Within optB88-vdW//r2SCAN+rVV10, the reaction Ru(tmm)(CO)3 → Ru(tmm)(CO)2* + CO* (Ru(tmm)(CO)3 = tricarbonyl(trimethylenemethane)ruthenium) at a full inhibitor layer of 3-hexyne (bound by hexyne → C6H9* + ½ H2; 3.2 per nm²), less one molecule per cell, on clean ruthenium (0001) surface (lateral cell area: 1.57 nm²) (remark: not checked against measurements; the inhibitors move aside, over an unknown barrier) is found to have a reaction energy from the separated reactants to the adsorbed products of -1.60 eV.
Within rev-vdW-DF2, the reaction MoCp2* → Mo(Cp)* + (Cp)* on Mo(110) (remark: this method puts whole depositions too far uphill) is found to have a reaction energy with each species adsorbed separately of -0.10 eV.
Within r2SCAN+rVV10, the reaction OH* + OctPO3H2 → C8H18O3P* + H2O (OctPO3H2 = octylphosphonic acid) on amorphous SiO2 with 4.1 OH per nm² (2.90 nm² cell) (remark: not checked against measurements; one patch of a glass that a learned potential made; the slab has a lower form) is found to have a reaction energy from the separated reactants to the adsorbed products of -1.50 eV, a reaction energy to the fully separated products, referenced to the separated reactants of -1.22 eV and a ΔE_des (gaseous product) of 0.29 eV.
Within rev-vdW-DF2, the reaction Ir(MeCp)(chd)* + O* → Ir(MeCp)* + cyclo[CH(O)CHCH2CH2CHCH]* on Ir(211) (chd: 1,3-cyclohexadiene) (remark: this method puts whole depositions too far uphill) is found to have a reaction energy with each species adsorbed separately of 0.07 eV.